Calculated properties

crystal	space group	functional	Drude plasma frequency [eV]	RMS Fermi velocity [×10⁵ m/s]	product of resistivity and mean free path [×10⁻¹⁶ Ω m²]	minimum plasma frequency [eV]	highest plasma frequency ω_p in any direction [eV]	ρ × λ (best axis) [×10⁻¹⁶ Ω m²]
Ag2RbBr6	C2/m	r2SCAN+rVV10	1.91	4.00	54.9	0.05	3.28	18.6